Computed values

Sn4Ge4S3Se5 [Pm], N substituting for S (site 2 of 3), 1 in 6
functional: r²SCAN+rVV10
lattice parameter along the a axis: 9.058 Å
lattice parameter b: 3.845 Å
c-axis lattice parameter: 10.99 Å
⟨d⟩ from the doped site to its 3 NNs: 1.996 Å
change in cell volume per atom: -2.232 %

monoclinic MgZrNb2O8 [C2], neutral Mg on the Nb site (site 2 of 2), 24-atom supercell, referenced to the pure elements
functional: SevenNet-0 (machine-learned potential)
energy of formation: 7.16 eV

Cu3Au-type NbIr3
functional: HSE06
electronic DOS in a window of about ±0.4 eV centered on the Fermi energy: 0.259 states/eV per atom

tetragonal Ca2TiGeO6 [I4/m]
functional: MACE-MPA-0 (machine-learned potential)
remark: doubtful: the cell and its end members may not have kept one structure
ΔE_mix vs. I4/mcm CaTiO3 and I4/mcm CaGeO3: -23.00 meV per atom

rhombohedral Sn2Se3 [R-3m], free-standing 2D crystal, 2-layer stack
functional: HISS
calculated bandgap: 0.00 eV

TaCu5, slab model of the (101) surface, thickness ≈ 10 Å, indexed as {301} in the underlying tetragonal cell, Pt substituted for the outermost Cu
functional: BEEF-vdW
E_vac − EF: 5.22 eV

triclinic NiTeO4 [P-1], neutral native O interstitial, 36 atoms per supercell
functional: r²SCANh
calculated maximum bandgap in the neighbourhood of the Fermi energy: 2.130 eV
calculated ε(lowest unoccupied) − ε(highest occupied): 2.130 eV
total spin magnetic moment of the cell: 0.000 μ_B
highest spin moment of any atom: 1.725 μ_B

tetradymite-type Bi2Te2Se [R-3m], substitutional Si impurity at the Se site, 1/7 substitution
functional: HSE06+D3(BJ)
calculated maximum bandgap in the neighbourhood of the Fermi energy: 0.612 eV
measured: Bi2Te2Se (R-3m): band gap = 0.3 eV (n-type)